First-principles data

We ran r2SCAN meta-GGA on a P_S center (site 1 of 3) in hexagonal BeLa₃AlS₇ (#173) (1 of 28 replaced) and found that its net spin moment of the cell is 1 μB and its largest spin moment on one atom is 0.314 μB.
We ran r2SCAN+D4 on a Sb_Se center in tetragonal ordered SrSe₀.₈Te₀.₂ (#87) (1 of 16 replaced) and found that its net spin moment of the cell is 1 μB and its largest spin moment on one atom is 0.519 μB.